DFT results

- tetragonal Ca4 Sc1 Sn3 [I4/mcm, No. 140]: r2SCAN Sc–Sn nearest-neighbor distance 2.97 Å, Sn–Sn nearest-neighbor distance 3.13 Å, Ca–Sn nearest-neighbor distance 3.22 Å
- hexagonal S1 Sb3 Ti5 [P6₃/mcm, No. 193]: r2SCAN Ti–S nearest-neighbor distance 2.44 Å, Ti–Sb nearest-neighbor distance 2.80 Å
- Y6PdZn [I4/mmm]: r2SCAN Y–Pd nearest-neighbor distance 3.05 Å, Y–Zn nearest-neighbor distance 3.05 Å, Y–Y nearest-neighbor distance 3.44 Å
- Mg5RhAu2 [Pbam]: r2SCAN Mg–Rh nearest-neighbor distance 2.66 Å, Mg–Au nearest-neighbor distance 2.79 Å
- tetragonal Co5 Fe4 [I4/mmm, No. 139]: r2SCAN Fe–Co nearest-neighbor distance 2.44 Å
- orthorhombic Pd3 Pt2 Ti3 [Pmmm, No. 47]: r2SCAN Ti–Pd nearest-neighbor distance 2.71 Å, Pd–Pd nearest-neighbor distance 2.74 Å, Ti–Pt nearest-neighbor distance 2.75 Å
- monoclinic F7 Pb1 Yb1 [P2₁, No. 4]: r2SCAN Pb–F nearest-neighbor distance 2.05 Å, Yb–F nearest-neighbor distance 2.14 Å
- monoclinic As4 Hf1 Ni3 Pd1 Ti2 [Pm, No. 6]: r2SCAN Ni–As nearest-neighbor distance 2.31 Å, Pd–As nearest-neighbor distance 2.50 Å, Ti–As nearest-neighbor distance 2.50 Å, Hf–As nearest-neighbor distance 2.71 Å
- orthorhombic Co1 Sn4 Y2 [Amm2, No. 38]: r2SCAN Co–Sn nearest-neighbor distance 2.43 Å, Sn–Sn nearest-neighbor distance 2.94 Å, Y–Sn nearest-neighbor distance 3.20 Å
- tetragonal Ag2 As2 Si1 [I4̄2d, No. 122]: r2SCAN Si–As nearest-neighbor distance 2.35 Å, Ag–As nearest-neighbor distance 2.60 Å
- ZrNiPt2 [P4/mmm]: r2SCAN Ni–Pt nearest-neighbor distance 2.78 Å, Zr–Pt nearest-neighbor distance 2.78 Å
- tetragonal Ga2 Ti2 V1 [P4/mbm, No. 127]: r2SCAN Ga–Ga nearest-neighbor distance 2.47 Å, Ti–Ga nearest-neighbor distance 2.57 Å, V–Ga nearest-neighbor distance 2.66 Å